alpha-quartz SiO<sub>2</sub> [P3<sub>2</sub>21, no. 154], point defect Cr<sub>Si</sub>, total magnetization (μB): 1 for q = +1, 2 for q = 0 / DD-r²SCAN / mass-weighted lattice relaxation ΔQ between the +1 and 0 charge states 1.56 amu^½ Å / largest atomic displacement between the +1 and 0 charge states 0.11 Å
amorphous In-Ga-Zn-O (In:Ga:Zn = 1:1:2), Zn atom (with a share of the trapped electrons; neighbours O at 1.94, 1.99 and 1.99 Å; nearest metal In at 2.53 Å; 4.38 Å from the defect) at interstitial H (charge -1; as a hydroxyl; nearest metals Zn at 2.6 Å, Zn at 2.6 Å, Ga at 2.6 Å, Ga at 2.6 Å and In at 2.9 Å) / LAK ΔSCF on r²SCAN geometries (remark: not checked against measurements; a learned potential made the glass; metals trap two of the electrons, and in HSE06 such forms are almost never as stable as charge +1; includes a lasting rearrangement of the glass; without the cell's charged background, about 0.2 eV higher per unit of positive charge) / Zn 2p XPS binding energy shift vs. the mean over Zn atoms in the defect-free film 0.14 eV